r2SCAN run on amorphous Ga-Zn oxide (Ga:Zn = 1:5), Ga atom (neighbours O at 1.86, 1.87 and 1.88 Å; nearest metal Zn at 2.68 Å; 1.86 Å from the defect) with the most spin in its sphere at an O vacancy holding one H (charge 0; as H on metal; the missing O was bonded to 1 Ga and 3 Zn; nearest metals Zn at 1.6 Å, Ga at 1.9 Å, Zn at 2.3 Å, Zn at 2.3 Å and Ga at 3.2 Å) (remark: a learned potential made the glass; it may ionize in a larger cell; this form is never the stable one in HSE06) finished: s-projected atomic spin population (PAW sphere) = 0.131 electrons, p-projected spin density integrated over the atomic PAW sphere = 0.102 electrons, net spin of d character in the atom's projector augmented-wave sphere = 0.001 electrons
HSE06 on r2SCAN geometries run on amorphous InGaZnO4 of low density (4.75 g/cm³), O atom (neighbours Ga at 1.82 Å (which has 4 O), In at 2.12 Å (5 O), In at 2.14 Å (3 O); 3.41 Å from the defect) at an O vacancy holding one H (charge 0; as H on metal; the missing O was bonded to 2 In and 1 Ga; nearest metals Ga at 1.8 Å, In at 2.3 Å, Zn at 2.9 Å, In at 3.0 Å and Ga at 3.1 Å) (remark: a learned potential made the glass; this form is never the stable one in HSE06) finished: s-projected atomic spin population (PAW sphere) = 0.011 electrons, p-projected spin density integrated over the atomic PAW sphere = 0.052 electrons